Calculated properties

r²SCAN predicts that half-Heusler RuVSb (600 K) has a median mean free path (MFP) of heat-conducting phonons of 27 nm, a median group speed of heat-conducting phonon modes of 2.5 km/s and a median heat-carrier lifetime of 9.0 ps. r²SCAN and PBEsol+U predicts that VTiMnSe2S2 (space group Cm) (remark: signs depend on the cell's orientation) has a piezoelectric tensor component e11 of 0.25 C m⁻², a piezoelectric tensor component e12 of -0.12 C m⁻², a piezoelectric tensor component e13 of -0.57 C m⁻², a piezoelectric tensor component e15 of -0.10 C m⁻², a piezoelectric tensor component e24 of -0.13 C m⁻² and a piezoelectric tensor component e26 of 0.06 C m⁻².